Simulation summary

* Ti2Bi [I4/mmm], (101) surface, ending in half a plane of Ti over Bi: r²SCAN μ_loc (topmost Ti atoms) 0.75 μ_B
* (010) monoclinic manganese(II) metavanadate surface [#15], outermost layer 2 O, subsurface MnV₂: r2SCAN+U μ_loc (topmost Mn atoms) 4.01 μ_B
* (110) tetragonal PtVO₄ surface [#109], outermost layer 2 O, subsurface PtV: r²SCAN μ_loc (topmost V atoms) 0.01 μ_B
* (10-10) hexagonal Zr₃Fe₃GaGe₂ surface [#189], outermost layer Zr, subsurface Ge: r²SCAN μ_loc (topmost Fe atoms) 2.93 μ_B
* triclinic W₂O₂(PO₄)(P₂O₇) [#2], (01-1) slab, outermost layer O, subsurface O (out of 3 O), WOP, O, 2 O (out of 3 O) and O: r2SCAN+U μ_loc (topmost W atoms) 0.32 μ_B
* (210) orthorhombic Gd₂TiO₅ surface, outermost layer 3 O, subsurface O: r²SCAN μ_loc (topmost Gd atoms) 6.85 μ_B
* ZrAg2 [I4/mmm], (001) surface, ending in Ag over Zr: r²SCAN μ_loc (topmost Zr atoms) 0.39 μ_B
* (001) tetragonal Fe₂Al₃ surface [#139], outermost layer Al, subsurface Fe: r²SCAN μ_loc (topmost Fe atoms) 1.66 μ_B